DFT results

The (100) face of WPt3 (No. 139) (9.8 Å film) was studied in MACE-MPA-0 (machine-learned potential), where its specific surface energy equals 2.21 J/m². In experiments on Fe2O3 (haematite, R-3c), the mean surface energy is 1.357 J/m² (surface free energy in vacuo). The (10-11) face of Fe2O3 (No. 167) (7.8 Å film) was studied in rigid-ion Morse (force field), where its specific surface energy equals 4.16 J/m². The (100) face of PtNiGe2 (No. 31) (5.4 Å film) was studied in rev-vdW-DF2 (remark: doubtful: it includes the strain energy of another functional's geometry), where its specific surface energy equals 1.52 J/m². Within PET-OMAD-S (machine-learned potential), the (001) surface of MnP-type NiSi (Pnma) (8.4 Å film) is found to have a specific surface energy of 1.98 J/m².